compound; symmetry; case; method; remark; result
pristine Cu(111) after an uptake of 1.5 O atoms nm⁻²; -; recoil ejection of Cu from the surface, θ = 0° kick along the outward normal to Cu, anchored by 9 Cu-Cu and 1 Cu-O bonds, 1.09 Å below the highest atom, 0.66 nm² cell, 0 K; r2SCAN; -; "mean Cu-Cu bond length between it and the surface before the kick 2.56 angstrom; Cu–O internuclear separation for the bond holding it to the surface before the recoil is applied 1.88 angstrom; Bader partial charge on the recoil copper atom before it is kicked 0.24 e; average net atomic charge (Bader) per Cu atom bonded to it before the recoil is applied 0.06 e; average net atomic charge (Bader) per O atom bonded to it before the recoil is applied -0.99 e"
C; Fd-3m; O on C's site at the Lomer edge dislocation, Burgers vector 1/2⟨110⟩, line along ⟨110⟩, glide plane (001), core structure: 5/7 ring, one defect per 10.1 Å of line; HSE06 on r²SCAN geometries; "not checked against measurements; the crystal between the cell's cores is strongly sheared"; "charge transition level ε(+2/+1) in the bulk, relative to the VBM 0.30 eV; charge transition level ε(+1/0) in the bulk, relative to the VBM 2.06 eV; charge transition level ε(0/-1) in the bulk, relative to the VBM 4.11 eV; charge transition level ε(-1/-2) in the bulk, relative to the VBM 5.13 eV"
amorphous In-Zn oxide (In:Zn = 1:3); -; "Zn atom (bonded to 4 O; to 5 O without the defect; 2.66 Å from the defect) at an O vacancy with one H 3.4 Å away (charge -1; as H on metal; the missing O was bonded to 3 In and 1 Zn; the metals nearest to the vacant site are In at 1.7 Å, Zn at 2.0 Å, Zn at 2.2 Å, Zn at 2.7 Å and Zn at 3.0 Å)"; r2SCAN; "not checked against measurements; a learned potential made the glass; it may ionize in a larger cell; metals trap two of the electrons, and in HSE06 such forms are almost never as stable as charge +1; without the cell's charged background, about 0.2 eV higher per unit of positive charge; with the core hole its sign may differ"; "ΔEB(Zn 1s, initial state) with respect to the pristine-film Zn average 0.22 eV; change in the atom's initial-state Zn 1s binding energy on introducing the defect 0.28 eV"
indium phosphide; F-43m, no. 216; Cu substituting for In at the P core of a 90° Shockley partial, Burgers vector 1/6⟨112⟩, line along ⟨110⟩, glide plane (111), core structure: glide set, with the double-period reconstruction, one defect per 16.7 Å of line; r2SCAN; -; "shortest bond length of Cu at the dislocation core in the -2 charge state 2.31 angstrom; Loewdin partial charge of the copper atom at the dislocation core, for overall defect charge -2 0.75 e; separation between the most favourable binding site and the centre of the dislocation core in charge state -2 1.1 angstrom; excess Voronoi cell volume in the defect-free core at its preferred segregation site (charge state -2) 4.4 %"